Simulation summary

With PW91, we obtain for an isolated sheet of W2MoS4Se2 a calculated max. energy gap near EF of 1.753 eV and a calculated energy separation between the highest filled and lowest empty states of 1.753 eV.